Calculated properties

When monoclinic ScPdLaSe3 (space group P21/m, #11) is calculated with r²SCAN, the ε″ (interband, 3 eV) is 11 and the ε″ (interband, 5 eV) is 8.5.

We ran r²SCAN on tetragonal Al2Pd2La (space group P4/nmm, #129) and found that its ε″ (interband, 0.5 eV) is 99, its ε″ (interband, 0.75 eV) is 53, its ε″ (interband, 1 eV) is 34, its ε″ (interband, 1.25 eV) is 26, its ε″ (interband, 1.5 eV) is 17 and its ε″ (interband, 2 eV) is 11.